First-principles data

At the SCAN level, Hf<sub>2</sub>CSb (space group P6<sub>3</sub>/mmc) (remark: doubtful: it includes the strain energy of another functional's geometry) shows a formation energy of -0.84 eV/atom.

At the r²SCAN level, NbAg<sub>2</sub>Au (space group I4/mmm) shows a formation energy of 0.27 eV/atom.

According to r²SCAN, ordered Zr<sub>0.75</sub>Ti<sub>0.25</sub>O<sub>2</sub> (space group P-43m) has a formation energy of -3.63 eV/atom.

According to vdW-DF-cx, La<sub>2</sub>Ni (space group I4/mcm) has a formation energy of -0.10 eV/atom.

At the PET-MAD-S 1.6 (machine-learned potential) level, Hf4RhCu (space group P4/mmm) shows a formation energy of -0.39 eV/atom.

According to LDA, monoclinic Au2HgSnSSe3 (space group Cm) (remark: doubtful: it includes the strain energy of another functional's geometry) has a formation energy of -0.11 eV/atom.

According to r²SCAN, ordered Mg<sub>0.25</sub>Zn<sub>0.75</sub>Te<sub>0.75</sub>Se<sub>0.25</sub> (space group Amm2) has a formation energy of -0.70 eV/atom.

At the HSE level, ordered Mg<sub>0.25</sub>Hg<sub>0.75</sub>S (space group C2/m) shows a formation energy of -0.44 eV/atom.

At the HSE level, ZnCd<sub>2</sub>STe<sub>2</sub> (space group C222) shows a formation energy of -0.52 eV/atom.

In the lab, AgInSe2 (I-42d) shows a formation enthalpy of -241.8 kJ/mol. According to r²SCAN, AgInSe<sub>2</sub> (space group R3m) has a formation energy of -0.45 eV/atom.

At the r2SCAN+D3(BJ) level, ordered Hf<sub>0.25</sub>Zr<sub>0.75</sub>O<sub>2</sub> (space group P2/m) shows a formation energy of -3.73 eV/atom.

At the GGA-PBEsol level, Sc4Au4Sn3Ge (space group P-43m) shows a formation energy of -0.80 eV/atom.

According to GGA-PBEsol, CaMgS2O8 (space group P-3m1) has a formation energy of -2.18 eV/atom.

At the PET-OMAD-S+D3(BJ) (machine-learned potential) level, ordered Cs<sub>2</sub>S<sub>0.5</sub>Se<sub>0.5</sub> (space group R-3m) shows a formation energy of -1.18 eV/atom.

According to RPA@r2SCAN, Rh<sub>7</sub>Al (space group Fm-3m) has a formation energy of -0.27 eV/atom.

According to r2SCAN+rVV10, CaPd<sub>3</sub>ZnAl (space group P2/m) has a formation energy of -0.73 eV/atom.